Simulation summary

mBEEF gives copper(II) hexafluorozirconate(0 0 1) surface (space group #12) (12.4 Å slab) (remark: doubtful: it includes the strain energy of another functional's geometry) a surface energy of 0.22 J/m². r²SCAN gives the (010) surface of ZrTiN (space group C2/m) (6.3 Å film) a surface energy of 2.35 J/m². HSE06 gives YFe2Ge2(1 0 0) surface (space group #139) (3.9 Å slab) (remark: doubtful: it includes the strain energy of another functional's geometry) a surface energy of 1.00 J/m². r²SCAN gives CsBeF3(1 0 0) surface (space group #19) (9.6 Å slab) a surface energy of 0.29 J/m². r2SCAN+SOC gives TiAuAl(11-20) surface (space group #187) (8.7 Å slab) (remark: doubtful: it includes the strain energy of another functional's geometry) a surface energy of 1.82 J/m². PET-OMat-S+D3(BJ) (machine-learned potential) predicts that the (100) surface of InGa4P4Sb (space group Imm2) (7.9 Å film) has a surface energy of 0.79 J/m². GGA-PBEsol gives LuFe4Ge2(1 0 0) surface (space group #136) (7.0 Å slab) a surface energy of 2.19 J/m². r²SCAN gives Sc6IrAg5(0 1 0) surface (space group #65) (21.4 Å slab) a surface energy of 1.21 J/m². PBEsol+D3 predicts that SrCaHgAs2(1 0 0) surface (space group #36) (8.7 Å slab) (remark: doubtful: it includes the strain energy of another functional's geometry) has a surface energy of 1.21 J/m². r²SCAN gives Mg4AgGa5(1 1 0) surface (space group #123) (8.4 Å slab) a surface energy of 0.74 J/m². HSE06 gives YNiSiN(1 0 0) surface (space group #129) (7.2 Å slab) (remark: doubtful: it includes the strain energy of another functional's geometry) a surface energy of 1.75 J/m². HSE06 gives MgCdZnSe3(10-10) surface (space group #186) (7.2 Å slab) a surface energy of 0.32 J/m². HISS+SOC predicts that Zr2Pt2AlBi(1 1 0) surface (space group #122) (4.5 Å slab) (remark: doubtful: it includes the strain energy of another functional's geometry) has a surface energy of 1.73 J/m². HSE06 gives Hf4AuC2P(11-20) surface (space group #187) (6.6 Å slab) (remark: doubtful: it includes the strain energy of another functional's geometry) a surface energy of 2.28 J/m². WC predicts that Mg2PbS3(11-20) surface (space group #164) (7.6 Å slab) (remark: doubtful: it includes the strain energy of another functional's geometry) has a surface energy of 0.79 J/m². LDA gives RhCoPt2(11-20) surface (space group #166) (9.4 Å slab) (remark: doubtful: it includes the strain energy of another functional's geometry) a surface energy of 2.92 J/m².